Calculated properties

| crystal | space group | theory | result |
|---|---|---|---|
| ordered AlSe0.75S0.25 | Cm, monoclinic | HSE06+D3(BJ) | calculated lowest direct band-gap energy E_dir 2.117 eV; hole effective mass (harmonic mean over directions) 0.460 m₀; polycrystalline shear modulus in the Voigt-Reuss-Hill approximation 22.62 GPa; VRH Young's modulus 56.39 GPa; ν_VRH 0.246 |
| sodium oxide | P4_2/mnm, tetragonal | DFT-HSE06 | calculated lowest direct band-gap energy E_dir 2.326 eV |